PBEsol predicts that ZrTa3Si3GeTe4 in Cm (remark: doubtful: it includes the strain energy of another functional's geometry) has a mixing enthalpy with respect to I4mm ZrTa3Si4Te4 and I4mm ZrTa3Ge4Te4 of 3.393 meV per atom.